Calculated properties

Task: estimate the PBEsol ΔSCF on r²SCAN+rVV10 geometries result for an N atom (in C6H20InN3; bonded to H, 2 C and In; donating an H bond to O; one of 2 alike) of reacted In(NMe2)3 (turned into C6H20InN3 (with H2 from the slab, on O)) on α-cristobalite SiO2(101) surface with 4.9 single silanol groups per nm² (θ = 0.61 nm⁻²) (remark: not checked against measurements; other products may be lower).
Answer: core-level N 1s binding-energy shift (relative to N bonded to 2 C and In in gaseous In(NMe2)3) 2.73 eV

Q: What does RPBE//rev-vdW-DF2 give for SiF2CH3_ads → SiFCH3_ads + F_ads on silicon-terminated Mo3Si(110) (remark: not checked against measurements)?
A: The ΔE_rxn (species adsorbed separately) is 0.11 eV.